Calculated properties

Within HSE06, FeB4O7 in No. 11 is found to have a max abs(m) in Fe atomic spheres of 3.46 μ_B.